Simulation summary

1. O-deficient site (V_O) with added N close to the a-Hf0.5Zr0.5O2/a-SiO2 interface, 1.2 Å into the a-Hf0.5Zr0.5O2 from interface 1: HISS (remark: one site in one model; a metastable level in HSE06; the defect moves or rebonds away from this site; includes a wider rearrangement of the stack; the same calculation in HSE06 missed its lab check) Et − Ev (+1/0), a-Hf0.5Zr0.5O2 2.19 eV